Task: estimate the r²SCAN ΔSCF on r²SCAN+rVV10 geometries result for a surface Ir atom (bonded to 9 Ir, and to Br of the adsorbate; level with the adsorbate-free surface's top heavy atom; one of 3 alike) beside adsorbed atomic Br on bare Ir(111) surface (0.98 nm⁻² coverage).
Answer: Ir 4f7/2 core-level binding energy (CLBE, Fermi-level reference, aligned to one measured peak) 60.45 eV, Ir 4f7/2 core-level shift with respect to the substrate line -0.36 eV, initial-state contribution to the Ir 4f7/2 core-level shift relative to the substrate peak -0.44 eV and core-hole screening contribution to the Ir 4f7/2 BE shift relative to the substrate signal 0.08 eV